Calculated properties

According to rev-vdW-DF2, CpH adsorbed on Ni-terminated δ-Ni2Si(100) (axes b < a < c) precovered with 15.3 Si per nm² (1.05 nm² cell) (remark: this method missed its lab check on clean surfaces) has a binding energy to the surface (negative if bound) of -1.35 eV and a change in adsorbate binding energy from the clean surface (positive = weakened, negative = strengthened) of 0.80 eV.

At the binary-encounter-Bethe (BEB) theory on G0W0 levels//ωB97X-D3(BJ) level, gaseous MnBr (name: manganese monobromide) (remark: not checked against measurements) shows a ⟨σ$_{ion}$ v⟩ for Maxwellian electrons at kT_e = 2 eV of 6.2e-16 m³/s, a ⟨σ$_{ion}$ v⟩ for Maxwellian electrons at kT_e = 3 eV of 3.8e-15 m³/s, a ⟨σ$_{ion}$ v⟩ for Maxwellian electrons at kT_e = 5 eV of 1.9e-14 m³/s and a ⟨σ$_{ion}$ v⟩ for Maxwellian electrons at kT_e = 10 eV of 7.8e-14 m³/s.

At the HSE06-D3(BJ)//r2SCAN+rVV10 with a CCSD(T) cluster correction level, the etch step (*O)2SiF2 + HF(g) + NH3(g) → (*O)SiF3 + *OH + NH3(g) (HF breaking the Si-O back bond, with NH3 as the proton's relay; once the site has reacted with 1 HF) on α-cristobalite SiO$_{2}$(101) surface with a coverage of 4.9 F/nm² (1.63 nm² cell) (remark: not checked against measurements) shows a ΔE$_{ads}$ of the co-adsorbed reactant pair (negative if favorable) of -0.89 eV, a reaction energy from separated reactants to separated products of -0.26 eV, a reaction energy from separated reactants to adsorbed products of -1.03 eV and a desorption energy E$_{des}$ of the volatile product of 0.77 eV.

According to r2SCAN+rVV10, InP(110) + 8.2 Br/nm² (adsorbed on the bare surface) (1.47 nm² cell) (remark: a rebuilt layer, which a real surface needn't reach) has a no. of broken back bonds (whole cell) of 6.

At the r2SCAN level, an O atom (bonded to 2 In, 1 Ga and 1 Zn; 2.60 Å from the defect) at an O vacancy with one H 5.5 Å away (charge +1; as H on metal; the missing O was bonded to 1 In and 2 Ga; the metals nearest to the vacant site are Ga at 1.8 Å, Ga at 2.1 Å, In at 2.3 Å, Ga at 2.8 Å and Ga at 3.3 Å) in amorphous indium gallium zinc oxide with an atomic ratio of In:Ga:Zn = 2:3:1 (remark: not checked against measurements; a learned potential made the glass; without the cell's charged background, about 0.2 eV higher per unit of positive charge; with the core hole its sign may differ) shows an initial-state contribution to the O 1s binding energy shift from the average over O atoms in the defect-free film of 0.32 eV and an O 1s binding energy shift in the initial-state approximation, relative to the same atom without the defect of 0.06 eV.

According to transition-state theory on PBEsol, a single O adatom supported on a MoSe$_{2}$ monolayer sheet (remark: the same calculation in r2SCAN+rVV10 missed its lab check on barriers; the prefactor is assumed, and may be tenfold off) has a jump rate per path along the easiest diffusion direction at 25 °C of 4.5e-18 s⁻¹, a jump rate per path along the easiest diffusion direction at 100 °C of 6.4e-12 s⁻¹, a jump rate per path along the easiest diffusion direction at 250 °C of 7.3e-05 s⁻¹ and a jump rate per path along the easiest diffusion direction at 400 °C of 0.63 s⁻¹.

According to HSE06, Cr$_{Ti}$ in tetragonal SrTiO$_{3}$ (net spin 2 μB at charge 0 and 3 μB at charge -1) (remark: depends on the cell's size; may include a distortion of the host itself; such values missed their lab check) has a full width at half maximum of the emission band at 0 K for electron capture at charge 0 of 0.61 eV.

According to r2SCAN, an O atom (bonded to 2 In, 1 Ga and 1 Zn; 2.78 Å from the defect) at an O vacancy (charge +2; the missing O was bonded to 2 In and 1 Zn; nearest metals In at 2.3 Å, In at 2.5 Å, Zn at 2.8 Å, Ga at 2.9 Å and Ga at 3.0 Å) in amorphous In-Ga-Zn oxide (In:Ga:Zn = 2:1:3) (remark: such values missed their lab check; a learned potential made the glass) has a NQCC C_Q for ¹⁷O of 4.48 MHz and a quadrupole asymmetry parameter η of 0.77.

According to detailed balance with unit sticking on optB88-vdW//rev-vdW-DF2, adsorbed CH$_{3}$OH on the Al-terminated ZrAl$_{3}$(110) slab in the D0₂₃ structure (remark: the same calculation in rev-vdW-DF2 missed its lab check on binding energies) has a log10 of the rate constant for desorption in s⁻¹ at 200 °C of 8.2, a log10 of the rate constant for desorption in s⁻¹ at 300 °C of 9.5 and a log10 of the rate constant for desorption in s⁻¹ at 400 °C of 10.4.

At the HSEsol level, the (Va$_{Ge}$ + Va$_{Ge}$) complex in diamond-cubic Ge (No. 227) (in its lowest form at each charge) (remark: the spin is unsure) shows an Ω$_{rel}$ at q = 0 of -29.6 Å³, a biaxial strain coefficient of the formation energy, (001) plane, tensile strain positive, charge state q = 0 of 182 meV/%, a dE_f/dε for uniaxial stress ∥ [110] (ε > 0 in tension, q = 0, min. over orientations) of 27 meV/% and a highest slope of formation energy vs. tensile strain among defect orientations, uniaxial stress along [110], charge 0 of 150 meV/%.

At the BEEF-vdW on rev-vdW-DF2 geometries level, an ordered monolayer of the carboxylic acid C13H26O2 (R-COOH → RCOO* + ½ H2, R = dodecyl) on bare Al(111) surface (4.84 molecules per nm², 1 per cell) (remark: this kind of calculation missed its lab check; such changes were mostly too negative; a thicker slab binds a little more weakly) shows a ΔΦ of -1.67 eV.

At the DD-PBE0 level, the N-for-O substitution in amorphous In-Ga oxide with 1 In to every 5 Ga (at an O site originally bonded to Ga at 1.86 Å, Ga at 1.89 Å, In at 2.08 Å) (remark: a learned potential made the glass; not checked against measurements, and a related check on crystals missed; a single hole may be bound too weakly; one site in one model) shows an E$_{c}$ − ε(0/1-) of 1.51 eV and an ε(0/1-) − E$_{v}$ of 2.92 eV.